{"compound": "C5NCl5", "space_group": "Pc", "method": "HSE06 hybrid DFT", "computed electronic band gap [eV]": 4.34}